formula, space group, functional, remark, dω/dP of the highest-frequency phonon [cm-1/GPa], −d ln ω_max/d ln V, minimum of −∂ln ωi/∂ln V over modes with ωi ≥ 50 cm-1, B0 [GPa]
trigonal MoO6Ta2, "P-31m, trigonal", r2SCAN+U, "In frozen waves, with the same functional and other k-points, the mode nearest to the one at 556 cm⁻¹ lies at 501, so that frequency is doubtful", 5.6, 1.43, -0.06, 182
tetragonal Ge2Ni2Sr, "I4/mmm, tetragonal", r²SCAN, -, 2.7, 0.74, 0.74, 69
orthorhombic AlGaO4Zn, "Imma, orthorhombic", r²SCAN, -, 4.6, 1.28, 0.39, 205
LaIr2, Fd-3m, r²SCAN, -, 3.2, 3.14, -1.2, 186